DFT results

Within r²SCAN, Ga2Pd8Sb (C2/m) is found to have a Vzz at the Ga nucleus of 3.40 ×10²¹ V/m², an electric field gradient asymmetry η at the gallium nucleus of 0.38, a magnitude of e²qQ/h at the Ga site of 14.0 MHz, a highest Ga NQR frequency of 7.19 MHz, a Vzz at the Sb nucleus of -10.2 ×10²¹ V/m² and an electric field gradient asymmetry η at the antimony nucleus of 0.32. C10H9NO6 (P-1) was studied in r2SCAN+rVV10, where its nearest-neighbour C–H distance equals 1.08 Å, its nearest-neighbour C–O distance equals 1.21 Å, its nearest-neighbour O–N distance equals 1.22 Å and its shortest C–C bond length equals 1.39 Å. Within r²SCAN, Y2Pt3AlSi4 (P-4m2) is found to have a Vzz at the Y nucleus of 4.69 ×10²¹ V/m², an electric field gradient asymmetry η at the yttrium nucleus of 0.05, a Vzz at the Al nucleus of -1.84 ×10²¹ V/m², an electric field gradient asymmetry η at the aluminum nucleus of 0.00, a magnitude of e²qQ/h at the Al site of 6.51 MHz and a highest Al NQR frequency of 1.95 MHz. Within r²SCAN, CaGe2Sr (Pmc21) is found to have a V/N of 26.7 A^3/atom.